DFT results

Crystal  Symmetry  Functional  Computed band gap [eV]
Ti<sub>2</sub>Sn<sub>3</sub>TaSe<sub>3</sub>S<sub>3</sub>  P6<sub>3</sub>  r2SCAN+rVV10  0.0